At the optB88-vdW//r²SCAN+rVV10 level, the reaction HfCp(NMe2)3 → C11H22HfN3* + H* (by C-H scission; HfCp(NMe2)3 = (cyclopentadienyl)tris(dimethylamido)hafnium) at a full inhibitor layer of CF3COOH (bound by CF3COOH → C2O2F3* + ½ H2; 6.3 per nm²) on bare Ru(0001) surface (simulation cell cross-section 1.57 nm²) (remark: not checked against measurements; from a constrained structure, not a true saddle; the inhibitors move aside, over an unknown barrier) shows a transition-state energy referenced to the reactants at infinite separation of 4.43 eV and a ΔE‡ shift of the TS level by the inhibitor (inhibited − uninhibited, best site on each) of 6.61 eV.

At the rev-vdW-DF2//r²SCAN+rVV10 level, the reaction Mo(CO)6 → Mo(CO)5* + CO* at a full inhibitor layer of hexanethiol (bound by HexSH → C6H13S* + ½ H2; 6.1 per nm²), less one molecule per cell, on bare W(110) surface (simulation cell cross-section 1.48 nm²) (remark: not checked against measurements; a lower path may exist; the reference layer relaxed to a lower form; the top may be a constrained point on the way into the layer) shows a transition-state energy referenced to the reactants at infinite separation of 3.04 eV and a ΔE‡ shift of the TS level by the inhibitor (inhibited − uninhibited, best site on each) of 7.88 eV.

According to optB88-vdW//r²SCAN+rVV10, the reaction O-H* + Hf(MeCp)2Me(OMe) → O-Hf(MeCp)2Me* + MeOH (Hf(MeCp)2Me(OMe) = methoxo(methyl)bis(methylcyclopentadienyl)hafnium) at a full inhibitor layer of butylphosphonic acid (bound by BuPO3H2 + OH* → PC4H10O3* + H2O; 3.4 per nm²) on a-SiO2 with an OH site density of 4.1 sites/nm² (simulation cell cross-section 1.45 nm²) (remark: not checked against measurements; a higher saddle may lie on the way; a spectator ligand has slipped on or left its metal; an unconfirmed saddle; one patch of a glass that a learned potential made; the slab has a lower form) has a transition-state energy referenced to the reactants at infinite separation of 2.00 eV, an activation barrier relative to the adsorbed state of 3.35 eV and a ΔE‡ shift of the TS level by the inhibitor (inhibited − uninhibited, best site on each) of 3.16 eV.

At the rev-vdW-DF2//r²SCAN+rVV10 level, the reaction MoO2Cl2 → MoO2Cl* + Cl* at a full inhibitor layer of pyridine (bound by pyridine → C5H4N* + ½ H2; 4.7 per nm²) on bare Cu(111) surface (simulation cell cross-section 1.48 nm²) (remark: not checked against measurements; the inhibitors move aside, over an unknown barrier) shows a transition-state energy referenced to the reactants at infinite separation of 0.77 eV, a ΔE‡ shift of the TS level by the inhibitor (inhibited − uninhibited, best site on each) of 1.53 eV and a ΔE, separated reactants → adsorbed products of -0.31 eV.

At the optB88-vdW//r²SCAN+rVV10 level, the reaction O-[C3H9Si]* + Hf(NMe2)4 → O-Hf(NMe2)3* + [C3H9Si]NMe2 (Hf(NMe2)4 = tetrakis(dimethylamido)hafnium) at a full inhibitor layer of (diethylamino)trimethylsilane (bound by SiMe3(NEt2) + H* → SiC3H9* + C4H11N; 2.5 per nm²) on amorphous HfO2 with 6.7 OH per nm² (1.19 nm² cell) (remark: not checked against measurements; an unconfirmed saddle; one patch of a glass that a learned potential made; other bonds change too) shows a transition-state energy referenced to the reactants at infinite separation of 0.62 eV and an activation barrier relative to the adsorbed state of 1.77 eV.

At the r²SCAN+rVV10 level, the reaction O-[C3H9Si]* + MoOCl4 → O-MoOCl3* + [C3H9Si]Cl at a full inhibitor layer of (dimethylamino)trimethylsilane (bound by SiMe3(NMe2) + H* → SiC3H9* + C2H7N; 2.7 per nm²), less one molecule per cell, on a-Al2O3 with an OH site density of 7.2 sites/nm² (simulation cell cross-section 1.11 nm²) (remark: not checked against measurements; one patch of a glass that a learned potential made; the slab has a lower form) shows a transition-state energy referenced to the reactants at infinite separation of 0.23 eV, an activation barrier relative to the adsorbed state of 1.06 eV, a ΔE, separated reactants → adsorbed products of -1.24 eV and a net reaction energy with reactants and products at infinite separation of -0.67 eV.

At the r²SCAN+rVV10 level, the reaction N-[C2H6ClSi]* + Hf(NMe2)4 → N-Hf(NMe2)3* + [C2H6ClSi]NMe2 (Hf(NMe2)4 = tetrakis(dimethylamido)hafnium) at a full inhibitor layer of dichlorodimethylsilane (bound by SiMe2Cl2 + H* → SiC2H6Cl* + HCl; 2.6 per nm²) on NH2/NH-terminated amorphous Si3N4 (4.3 NH2/nm², 4.3 NH/nm²) (simulation cell cross-section 1.16 nm²) (remark: not checked against measurements; from a constrained structure, not a true saddle; its edge-sharing tetrahedra may be unusually reactive; one patch of a glass that a learned potential made; the slab has a lower form) shows a transition-state energy referenced to the reactants at infinite separation of 3.88 eV and an activation barrier relative to the adsorbed state of 4.65 eV.

At the r²SCAN+rVV10 level, the reaction TiCl4 → TiCl3* + Cl* at a full inhibitor layer of acetylacetone (enol) (bound by Hacac → C5H7O2* + ½ H2; 3.4 per nm²), less one molecule per cell, on clean (100)-oriented TiN surface (simulation cell cross-section 1.78 nm²) (remark: not checked against measurements; from a constrained structure, not a true saddle; the top may be a constrained point on the way into the layer) shows a transition-state energy referenced to the reactants at infinite separation of -1.14 eV and a ΔE‡ shift of the TS level by the inhibitor (inhibited − uninhibited, best site on each) of 1.99 eV.